Calculated properties

With r²SCAN+rVV10 on rev-vdW-DF2 geometries, we obtain for an ordered monolayer of the phosphonic acid C10H6F17O3P (R-PO(OH)2 → RPO3H* + ½ H2, R = 1H,1H,2H,2H-perfluorodecyl) on bare θ-TaN(0001), ending in Ta (3.84 molecules per nm², 2 per cell) (remark: not checked against measurements) a φ (uncoated substrate) of 5.24 eV.

Calculations on an ordered monolayer of the carboxylic acid C3H6O2 (R-COOH → RCOO* + ½ H2, R = ethyl) on bare (111)-oriented iridium surface (3.93 molecules per nm², 1 per cell) with BEEF-vdW on rev-vdW-DF2 geometries (remark: not checked against measurements) yield a φ (uncoated substrate) of 5.71 eV.

With r²SCAN+rVV10 on rev-vdW-DF2 geometries, we obtain for an ordered monolayer of the carboxylic acid C8H8O2 (R-COOH → RCOO* + ½ H2, R = benzyl) on bare Al(111) (4.15 molecules per nm², 2 per cell) (remark: not checked against measurements) a φ (uncoated substrate) of 4.17 eV.

Calculations on an ordered monolayer of the carboxylic acid C12H22O2 (R-COOH → RCOO* + ½ H2, R = undec-10-enyl) on bare (110)-oriented molybdenum surface (4.09 molecules per nm², 2 per cell) with BEEF-vdW on rev-vdW-DF2 geometries (remark: not checked against measurements) yield a φ (uncoated substrate) of 4.80 eV.

Calculations on an ordered monolayer of the thiol C10H5F17S (R-SH → RS* + ½ H2, R = 1H,1H,2H,2H-perfluorodecyl) on bare Nb(110) (3.26 molecules per nm², 1 per cell) with optB88-vdW on rev-vdW-DF2 geometries (remark: not checked against measurements; noisy by about 0.05 eV) yield a φ (uncoated substrate) of 4.70 eV.

Calculations on an ordered monolayer of the phosphonic acid C6H7O3P (R-PO(OH)2 → RPO3H* + H*, R = phenyl, H* on a surface anion) on uncoated RuO₂(110) substrate (3.4 molecules per nm², 2 per cell) with rev-vdW-DF2 (remark: not checked against measurements; r2SCAN+rVV10's magnetism here may be an artefact) yield a φ (uncoated substrate) of 5.68 eV.

Calculations on an ordered monolayer of the phosphonic acid C8H19O3P (R-PO(OH)2 → RPO3H* + ½ H2, R = octyl) on bare Re(0001) (5.08 molecules per nm², 1 per cell) with optB88-vdW on rev-vdW-DF2 geometries (remark: not checked against measurements; noisy by about 0.05 eV) yield a φ (uncoated substrate) of 5.25 eV.

Calculations on an ordered monolayer of the amine C4H11N (R-NH2 → RNH2*, R = butyl) on bare (110)-oriented copper surface (5.58 molecules per nm², 1 per cell) with optB88-vdW on rev-vdW-DF2 geometries (remark: not checked against measurements; noisy by about 0.05 eV) yield a φ (uncoated substrate) of 4.74 eV.

With optB88-vdW on rev-vdW-DF2 geometries, we obtain for an ordered monolayer of the alcohol C10H5F17O (R-OH → RO* + ½ H2, R = 1H,1H,2H,2H-perfluorodecyl) on bare RuAl(110) (2.66 molecules per nm², 1 per cell) (remark: not checked against measurements; r2SCAN+rVV10's magnetism here may be an artefact; noisy by about 0.05 eV) a φ (uncoated substrate) of 4.91 eV.

With r²SCAN+rVV10 on rev-vdW-DF2 geometries, we obtain for an ordered monolayer of the thiol C11H25NS (R-SH → RS* + ½ H2, R = 11-aminoundecyl) on bare (111)-oriented silver surface (3.97 molecules per nm², 2 per cell) (remark: not checked against measurements) a φ (uncoated substrate) of 4.55 eV.

Calculations on an ordered monolayer of the thiol C6H6S (R-SH → RS* + ½ H2, R = phenyl) on bare WC(0001), ending in W (3.9 molecules per nm², 2 per cell) with r²SCAN+rVV10 on rev-vdW-DF2 geometries (remark: not checked against measurements) yield a φ (uncoated substrate) of 5.15 eV.

With optB88-vdW on rev-vdW-DF2 geometries, we obtain for an ordered monolayer of the alcohol C8H18O (R-OH → RO* + ½ H2, R = octyl) on uncoated TiN(100) substrate (3.2 molecules per nm², 2 per cell) (remark: not checked against measurements; noisy by about 0.05 eV) a φ (uncoated substrate) of 3.19 eV.

Calculations on an ordered monolayer of the thiol C4H10S (R-SH → RS* + ½ H2, R = butyl) on bare ZrN(100) (3.82 molecules per nm², 2 per cell) with optB88-vdW on rev-vdW-DF2 geometries (remark: not checked against measurements; noisy by about 0.05 eV) yield a φ (uncoated substrate) of 2.71 eV.

Calculations on an ordered monolayer of the thiol C11H25NS (R-SH → RS* + ½ H2, R = 11-aminoundecyl) on bare (111)-oriented nickel surface (5.5 molecules per nm², 2 per cell) with optB88-vdW on rev-vdW-DF2 geometries (remark: not checked against measurements; noisy by about 0.05 eV) yield a φ (uncoated substrate) of 5.39 eV.